First-principles data

Within PBEsol+D3, Mg3CuO4 (magnesium copper oxide) in Pm-3m, cubic (remark: doubtful: it includes the strain energy of another functional's geometry) is found to have a mixing enthalpy with respect to Fm-3m MgO and Fm-3m CuO of -22.78 meV atom⁻¹.